Calculated properties

Calculations on Ge3Si3N8 (space group Pm) (-2% uniaxial strain along [001]) with PET-OMAD-S+D3(BJ) (machine-learned potential) yield a cell volume per atom of 11.2 Å³/atom.
With rigid-ion Morse (force field), we obtain for SnGe2SiO8 (space group C2/m) (-1% biaxial strain in the (001) plane) a cell volume per atom of 9.6 Å³/atom.